Calculated properties

* adsorbed CCO on Rh(211) with preadsorbed O at 16.9 atoms/nm², surface cell area 1.07 nm²: optB88-vdW//rev-vdW-DF2 (remark: the same calculation in rev-vdW-DF2 missed its lab check on clean surfaces; the surface itself rearranges; the layer rearranges into a lower form than its reference; may include a further rebuilding of the surface; the layer is metastable) formation energy referenced to gas-phase CH₄, H₂O and H₂ 3.43 eV, shift in adsorption energy vs. the clean surface (positive if weaker) 0.91 eV
* Ir(CH₂CHCH₂)(CO)₂ on the mixed aluminum/iridium-terminated IrAl (110) surface: RPBE//rev-vdW-DF2 (remark: the same calculation in rev-vdW-DF2 missed its lab check) formation energy referenced to solid Ir and gas-phase CH₄, H₂O and H₂ 6.15 eV
* SiH₂Cl surface species on a NiSi₂(111) slab with silicon termination: RPBE//rev-vdW-DF2 (remark: the same calculation in rev-vdW-DF2 missed its lab check) formation energy referenced to gas-phase SiH₄, HCl and H₂ -0.96 eV
* Mo(CH3NCH2) adsorbed on Mo(111): RPBE//rev-vdW-DF2 (remark: the same calculation in rev-vdW-DF2 missed its lab check) formation energy referenced to solid Mo and gas-phase CH₄, NH₃ and H₂ 2.17 eV
* Ir(111) with adsorbed PFO: r2SCAN+rVV10//rev-vdW-DF2 (remark: the same calculation in rev-vdW-DF2 missed its lab check) formation energy w.r.t. H₂O(g) + PH₃(g) + HF(g) + H₂(g) -2.97 eV
* AlH₂(N(CH₃)₃) on Ru(0001): RPBE//rev-vdW-DF2 (remark: the same calculation in rev-vdW-DF2 missed its lab check) formation energy referenced to solid Al and gas-phase CH₄, NH₃ and H₂ 0.79 eV
* AlCpI adsorbed on Al/Rh-terminated RhAl(110): r2SCAN+rVV10//rev-vdW-DF2 (remark: the same calculation in rev-vdW-DF2 missed its lab check; some starts fell apart, so it may be short-lived) formation energy referenced to solid Al and gas-phase CH₄, HI and H₂ 2.57 eV
* low-density amorphous InGaZnO₄ (5.53 g/cm³) with one O atom replaced by N, O position, pre-defect bond distances (Å): 1.82 (Zn), 1.90 (Ga), 2.21 (In), 2.49 (In), E_C − E_F = 0, ref. ½N₂ and ½O₂: r2SCAN (remark: a learned potential made the glass; not checked against measurements, and a related check on crystals missed; one site in one model) formation energy in charge state -1 3.72 eV
* BN on the mixed aluminum/cobalt-terminated CoAl (110) surface: RPBE//rev-vdW-DF2 (remark: the same calculation in rev-vdW-DF2 missed its lab check) formation energy referenced to gas-phase BH₃, NH₃ and H₂ -0.44 eV
* Cl on O's site in amorphous In-Zn oxide (In:Zn = 1:5), at an O site originally bonded to Zn at 1.94 Å, Zn at 1.94 Å, Zn at 2.03 Å, Zn at 2.14 Å, Fermi level at the conduction band minimum, against ½Cl2 and ½O2: HSE06 (relaxed in HSE06) (remark: a learned potential made the glass; not checked against measurements; one site in one model; includes a lasting rearrangement of the glass) formation energy in charge state -1 3.29 eV
* CH3CCH2 adsorbed on Ni/Si-terminated NiSi(111): RPBE//rev-vdW-DF2 (remark: the same calculation in rev-vdW-DF2 missed its lab check) formation energy referenced to gas-phase CH₄ and H₂ 2.37 eV
* Co(CH3CH(CH2)NC(CH3)NCH(CH3)CH3)(iPr-amd) adsorbed on Co/Si-terminated CoSi(100), iPr-amd: N,N'-diisopropylacetamidinate: r2SCAN+rVV10//rev-vdW-DF2 (remark: the same calculation in rev-vdW-DF2 missed its lab check; the energy of spin polarization is rev-vdW-DF2's; the slab's lower magnetic state isn't used) formation energy referenced to solid Co and gas-phase CH₄, NH₃ and H₂ 12.58 eV